Crystal	Symmetry	Case	Method	Remark	Result
Al3Ru2	I4/mmm	solute Na atoms, rich limits set by the pure elements or spontaneous vacancies, ignoring other compounds	PBEsol on r2SCAN geometries	the same calculation in r2SCAN missed its lab check; this route is in doubt	equilibrium activation energy of diffusion by Ru vacancies, from its most stable site (Ru-rich) 5.92 eV; equilibrium activation energy of diffusion by Al vacancies, from its most stable site (Ru-rich) 2.99 eV; equilibrium activation energy of diffusion by Ru vacancies, from its most stable site (Al-rich) 3.37 eV; equilibrium activation energy of diffusion by Al vacancies, from its most stable site (Al-rich) 6.03 eV
RuSi	Pm-3m	solute Co atoms, rich limits set by the pure elements or spontaneous vacancies, ignoring other compounds	DFT (r2SCAN)	this method missed its lab check; a structure wasn't relaxed in its final electronic state; this route is in doubt	equilibrium activation energy of diffusion by Ru vacancies, from its most stable site (Ru-rich) 4.65 eV; equilibrium activation energy of diffusion by Ru vacancies, from its most stable site (Si-rich) 4.38 eV